Formula; Symmetry; Case; Method; Remark; Result
carbon-depositing step CNH2* → NH2* + C* on mixed aluminum/cobalt-terminated CoAl(110); -; -; rev-vdW-DF2; not checked against measurements; ΔEr (each adsorbed species calculated separately) 0.42 eV
gas-phase dissociation AlH(NEt2) → Al(NEt2) + H; -; -; PBE0-D3(BJ)//ωB97X-D3(BJ); not checked against measurements; bond dissociation energy at 0 K 1.80 eV
cleavage of fluorine from surface-bound PF3, with PF2 and F both staying adsorbed, on tetragonal MoSi2(112) terminated by silicon; -; -; RPBE//rev-vdW-DF2; not checked against measurements; ΔEr (each adsorbed species calculated separately) -1.53 eV
pre-reaction complex of the gas-phase ligand exchange RhCl(PF3)2 + AlH(CH3)2 → RhH(PF3)2 + Al(CH3)2Cl; -; total electron spin 0; ωB97X-D3(BJ); -; "entropy minus the summed entropies of the isolated reactants, all at 1 bar and 298 K -192.5 J/(mol K); rhodium–aluminum interatomic distance for the additional bond joining the reactants 2.60 angstrom; MBO(Rh–Al) for the additional bond between reactants 1 and 2 0.33; rhodium–carbon interatomic distance for the additional bond joining the reactants 2.20 angstrom; MBO(Rh–C) for the additional bond between reactants 1 and 2 0.58; overall charge on the first reactant's atoms by Hirshfeld (stockholder) partitioning 0.08 e"
R3m InGaZnO4 with 25% of the Zn atoms replaced by Sn (3.1×10²¹ cm⁻³); -; crystal with Ga and Zn in separate layers, periodic array of neutral dopants, at the undoped r2SCAN lattice, site symmetry 3m; r2SCAN; not checked against measurements; "average Sn nearest-neighbor distance 2.177 angstrom; min. NN distance of Sn 2.168 angstrom; largest first-shell Sn–neighbor separation 2.205 angstrom; displacement Δr of Sn relative to the host lattice site 0.03 angstrom; average nearest-neighbor distance of the replaced atom in the undoped crystal 1.987 angstrom"
aqueous Si-C bond breaking with water as the reactant (Si(OH)3-CH2SiH3 cluster for SiC or SiCO); -; 2 additional explicit water molecules, pure water, direct pathway without an adduct; PBE0-D3(BJ)/SMD//B3LYP-D4; this method missed its lab check; "overall free-energy barrier ΔG‡ (25 °C, largest climb from the reactants or any earlier minimum) 182.5 kJ mol⁻¹; log10 of the pseudo-first-order Eyring rate constant per bond in s⁻¹ at 25 °C in pure water -19.2"
first transition state in the aqueous cleavage of the Si-Si bond of SiH2(OH)-SiH2CH3 (a cluster model of carbon-doped silicon) by HF2⁻; -; "3 further explicit waters, etchant at 1 mol/L, associative path; at this point: Si-F forms"; ωB97M-V/SMD//B3LYP-D4; -; "WBI(Si–Si_leaving) 0.96; intrinsic atomic orbital (IAO) charge on the Si center 0.85 e; IAO atomic charge on the departing Si atom 0.60 e; WBI(Si–F, forming) 0.11"
3C-SiC; F-43m; Si self-interstitial (Si_i), ground-state configuration in each charge state; DD-r2SCAN; not checked against measurements; "relaxation volume in charge state +4 with the Fermi level at the valence band maximum 9.4 Å^3; relaxation volume ΔV_rel of the +4 charge state, Fermi energy at the conduction band edge 8.2 Å^3; gradient of formation energy against tensile biaxial strain, (001) plane, charge +4, p-type limit (EF at VBM) -185 meV/%; linear coefficient of E_f(ε) for uniaxial stress in the [110] direction, ε > 0 in tension, charge state +4, εF at the VBM -98 meV/%"
carbon-depositing step CHC* → CH* + C* on mixed cobalt/silicon-terminated CoSi(100); -; -; harmonic transition-state theory on rev-vdW-DF2; this method missed its lab check on barriers; "log10(k1/s⁻¹), forward step, T = 200 °C -2.7; log10(k1/s⁻¹), forward step, T = 300 °C 0.0; log10(k1/s⁻¹), forward step, T = 400 °C 1.8"
hydroxylated α-cristobalite SiO2(101) (single silanols, 4.9 OH/nm²); -; "band of the skeletal bend at C bonded to three C and N (mixed with the C-C stretch of CH3 bonded to C; rock of CH3 bonded to C; the highest in wavenumber of 3 such; 5 modes per cell) at the reacting site after the step O-H* + Mo(NtBu)2(NMe2)2 → O-Mo(NtBu)2(NMe2)* + HNMe2, cell area 1.6 nm²"; r2SCAN+rVV10; the product may have lower forms; fraction of the band's vibrational character from the assigned motion 53 %
otherwise clean GaN(10-10); -; reaction H* + H* → H2(g) (recombinative desorption) at two bonded surface atoms (Al-H and N-H), 1.32 nm² cell; RPBE//r2SCAN+rVV10; not checked against measurements; "reaction energy to the separated products 1.42 eV; surface reaction energy excluding product desorption 1.38 eV; energy of desorption of the gaseous product 0.04 eV"
thermal atomic layer deposition of Cu on Cu(111) using [CuCl]3 and O2; -; doses: 10 Pa for 2 s then 100 Pa for 10 s, with 5 s purges; a mean-field microkinetic model on optB88-vdW//rev-vdW-DF2 (worse than guessing on published processes); "this model missed its lab check; growth may be false or begin too cold, as the functionals may put it too far downhill; saturation is unsure, as dense layers rebuild the surface; no growth of Cu, with solid Cu2O favoured; that may be false, as this functional puts deposition too far uphill"; net Cu growth per cycle at 400 °C 0.0082 atoms/nm²
bare monoclinic HfO2(-111); -; "C atom (in C9H24HfN3; bonded to 3 H and C; C-C 1.52 Å) of the adsorbed product of the step Hf(NEtMe)4 → Hf(NEtMe)3* + NEtMe*, coverage 0.76 per nm²"; r2SCAN on r2SCAN+rVV10 geometries; the product may have lower forms; "atoms-in-molecules (AIM) charge on C in the ground state -0.07 e; final-state partial charge on C from Bader analysis, including the charge of the core hole -1.12 e; change in adsorbate Bader electron population from the ground state to the core-hole state (overestimates electron transfer) 0.14"
gaseous CoCl(NHMe2); -; name: chloro(dimethylamine)cobalt; ωB97M-V//ωB97X-D3(BJ); not checked against measurements; ionization energy (adiabatic) 7.13 eV
the reaction SiH2N(CH3)2* → SiHN(CH3)2* + H* on Mo(110); -; -; rev-vdW-DF2; this method missed its lab check; reaction barrier measured from the adsorbed reactant 0.19 eV
gaseous Ba(OH)⁺; -; singlet, cation of: hydroxobarium; ωB97X-D3(BJ); -; barium–oxygen distance 2.117 angstrom